Calculated properties

With DFT-r2SCAN, we obtain for CuPtPSe2 [Cmc21] a modulus of rigidity of 44 GPa and a Young's modulus (Y) of 118 GPa.

Calculations on the (0001) surface of FeCo3Ge [R-3m] with DFT-r2SCAN yield a surface energy of 2.18 J/m2.

With DFT-r2SCAN, we obtain for the (110) surface of Ba2Pd5Ge4 [Cmce] a surface energy of 0.91 J/m2.

With r²SCAN+D4, we obtain for scandium tellurate [No. 150] a magnetization M of 0.00 μB per atom.

Calculations on Ag<sub>5</sub>In<sub>2</sub>(110) surface [No. 66] with DFT-r2SCAN yield a surface energy of 0.78 J/m2.

With DFT-r2SCAN, we obtain for zinc pyroarsenate [No. 12] a density of 4.98 g/cm3, a formation energy ΔE<sub>cp</sub> relative to the most competing phases of 14 meV atom⁻¹ and an E<sub>coh</sub> per atom of 4.03 eV/atom.

Measurements on Ag0.5In0.5ZnS2 (alloy) find an optical gap of 1.95 eV (solid solution of ZnS and AgInS2). With HSE06 with spin-orbit coupling, we obtain for AgZn<sub>2</sub>InS<sub>4</sub> [No. 121] a theoretical band gap of 2.20 eV.

Calculations on O3-NaScO<sub>2</sub> with DFT-r2SCAN yield a density of 3.56 g/cm3, a formation energy ΔE<sub>cp</sub> relative to the most competing phases of -195 meV atom⁻¹ and an E<sub>coh</sub> per atom of 5.81 eV/atom.

With DFT-r2SCAN, we obtain for LaPtGaH<sub>2</sub> [No. 194] a magnetization M of 0.00 μB per atom.

Calculations on SrMg<sub>2</sub>Pd(010) surface [No. 63] with DFT-r2SCAN yield a surface energy of 0.61 J/m2.

With DFT-r2SCAN, we obtain for Ti<sub>3</sub>VO(100) surface [No. 221] a surface energy of 1.76 J/m2.

Calculations on Ca3Zn3Ga8 [Immm] with DFT-r2SCAN yield a magnetization M of 0.00 μB per atom.

Calculations on MnCoAl<sub>5</sub>(100) surface [No. 63] with DFT-r2SCAN yield a WF of 4.08 eV.

With DFT-r2SCAN, we obtain for Bi<sub>12</sub>CoTa<sub>3</sub>O<sub>28</sub> [No. 1] a max. atomic moment of 2.10 Bohr magnetons and a magnetic polarization J of 0.00 T.

With r²SCAN+rVV10, we obtain for ordered Ga<sub>0.5</sub>Al<sub>0.5</sub>P(001) surface [No. 115] a surface energy of 1.35 J/m2.

With DFT-r2SCAN, we obtain for LaNi<sub>4</sub>Pt(201) surface [No. 65] a WF of 3.90 eV.

Calculations on BaGeTeO<sub>6</sub> [No. 188] with DFT-HSE06 yield a ΔH<sub>f</sub> of -1.83 eV/atom.

Calculations on Ti<sub>8</sub>ON<sub>3</sub> [No. 12] with DFT-r2SCAN yield a compression modulus of 191 GPa.

With DFT-r2SCAN, we obtain for Rb2Ca6Si4O15 [P2/c] a density of 3.54 g/cm3, a formation energy ΔE<sub>cp</sub> relative to the most competing phases of 9 meV atom⁻¹ and an E<sub>coh</sub> per atom of 5.92 eV/atom.

With HSE06, as a correction to r²SCAN+rVV10, we obtain for CuGa<sub>3</sub>As<sub>2</sub>Se<sub>2</sub>(001) surface [No. 115] an ionization energy (HSE06) of 5.22 eV and a hybrid-functional (HSE06) electron affinity at the most stable facet of 4.18 eV.

Calculations on GdCu<sub>4</sub>Au(110) surface [No. 216] with DFT-r2SCAN yield a surface energy of 1.59 J/m2.

Calculations on Zr<sub>Ta</sub> in Aurivillius-phase SBT [No. 36] with r²SCAN, against HSE06's band edges yield a donor level below the CBM of 2.95 eV, a deepest defect level measured from the nearest band edge of 0.80 eV and an acceptor ionization energy of 0.80 eV.

With r²SCANh, we obtain for Ba<sub>3</sub>BiN [No. 194] a magnetization M of 0.00 μB per atom.

With DFT-r2SCAN, we obtain for Gd<sub>7</sub>YNb<sub>8</sub>O<sub>32</sub> [No. 5] a volume of 12.7 Å^3/atom.